Simulation summary

Within transition-state theory on optB88-vdW//r2SCAN+rVV10, butyltrihydroxysilane adsorbed on bare W(110) (1.13 nm² cell) (remark: not checked against measurements; the adsorbed molecule has a nearly broken bond) is found to have an activation energy for molecular desorption from the Arrhenius equation at 250 °C of 1.76 eV, a log10 of the molecular desorption rate constant in s⁻¹ at 150 °C of -0.1, a log10 of the molecular desorption rate constant in s⁻¹ at 250 °C of 3.9, a log10 of the molecular desorption rate constant in s⁻¹ at 350 °C of 6.6 and a log10 of the molecular desorption rate constant in s⁻¹ at 450 °C of 8.5.

Within scalar-relativistic r2SCAN, a single gas-phase pair of neutral H and Si atoms (head-on approach along the lowest potential curve found, at the stated c.m. energy) (remark: not checked against measurements) is found to have a minimum interatomic separation R_min in a collision at 1 eV of 1.034 angstrom, a minimum interatomic separation R_min in a collision at 3 eV of 0.966 angstrom, a minimum interatomic separation R_min in a collision at 10 eV of 0.822 angstrom, a minimum interatomic separation R_min in a collision at 30 eV of 0.630 angstrom, a minimum interatomic separation R_min in a collision at 100 eV of 0.3838 angstrom and a minimum interatomic separation R_min in a collision at 300 eV of 0.2196 angstrom.

Within r2SCAN with HSE06 band edges, a B interstitial defect (B_{i}) in B-Nb2O5 (No. 15) (best-case growth conditions for incorporation, μ_B = -1.87 eV with the elemental standard state as zero) (remark: a lower state may be missing; not checked against measurements) is found to have a ΔEf(q = +3) with the Fermi energy at the VBM of -8.89 eV and a defect formation enthalpy with the Fermi energy at midgap of -2.80 eV.

Within r2SCAN+rVV10, a surface O atom (bonded to 3 Ti, and to Hf of the adsorbate; 1.1 Å below the adsorbate-free surface's top heavy atom) beside the adsorbed product of the step Hf(NMe2)4 → Hf(NMe2)3* + NMe2* on TiO2(110) (rutile, clean surface) (surface concentration Γ = 0.87 nm⁻²) (remark: the product may have lower forms) is found to have a distance from O to its nearest bonded Ti neighbour of 1.95 angstrom, a longest O-Ti bond distance of 2.17 angstrom and a distance from surface O to the bonded Hf atom of the adsorbate of 2.29 angstrom.

δ-Pd2Al3 was studied in rev-vdW-DF2 (remark: counts from a falsely ferromagnetic state of an element), where its heat of formation at 298 K from harmonic phonons equals -0.772 eV per atom.

An In atom (neighbours O at 2.09, 2.13, 2.16, 2.17 and 2.35 Å; H at 1.90 Å; nearest metal In at 3.05 Å; 1.9 Å from the defect) at interstitial H (charge -1; as H on metal; nearest metals In at 1.9 Å, In at 2.0 Å, In at 3.2 Å, In at 3.4 Å and In at 3.5 Å) in amorphous In-Ga oxide (In:Ga = 3:1) was studied in HSE06 on r2SCAN geometries (remark: such values missed their lab check, which had only other elements; a learned potential made the glass; usually not the lowest form at this charge), where its ¹¹⁵In NQCC (C_Q) equals 114 MHz and its EFG asymmetry parameter η equals 0.83.

a 3-atom Au cluster on Rh(111) (unreacted with the surface) was studied in r2SCAN+rVV10 (remark: this method missed its lab check; the slab's magnetism may be an artefact), where its energy of the heaped or upright form less the flat-lying form equals 1.04 eV.

Within HSE06 hybrid DFT, an In vacancy defect (Vac_{In}) in InGaZnO4 (No. 10) (Ga and Zn ordered in rows, charge -2, spin 1/2, on the In site with 6 O at a mean 2.19 Å, about Cs symmetry, nucleus: Zn with 5 O at 1.96 to 2.21 Å, 2.02 Å from the atom with the most spin) (remark: the isotropic part lacks core polarization) is found to have an isotropic part of the zinc-67 hyperfine coupling of -17.3 MHz and a ⁶⁷Zn dipolar hyperfine coupling T (A∥ = a_iso + 2T) of 1.92 MHz.